First-principles data

Calculations on Br2 on H-terminated Si0.5Ge0.5(100)-(2×1), with one H per dimer atom (0.82 intact molecules per nm²) with r2SCAN+rVV10 (remark: not checked against measurements; one random arrangement of the alloy; at best metastable, as a reacted form is lower in r2SCAN+rVV10) yield an adsorption energy, defined as E(adsorbate/surface) − E(surface) − E(free adsorbate) of -0.42 eV.

Calculations on perovskite CaTiO3 with 2 substitutional Al_Ti and 1 V_O in 8 formula units (0 K clamped monodomain response, lowest-energy atomic arrangement found, zero-stress geometry in P1, axes apc ≤ bpc ≤ cpc) with r2SCAN+rVV10 with PBEsol's Born charges and ε∞ (remark: this method missed its lab check; a very soft mode makes the permittivity uncertain along one axis; the cell is polar, so this may be a frozen ferroelectric's response; r2SCAN+rVV10 overestimates undoped CaTiO3's permittivity) yield a static relative permittivity εr (lowest principal value) of 60.6, a middle principal value of the diagonalised static permittivity tensor of 75.8 and a static relative permittivity εr (maximum principal value) of 285.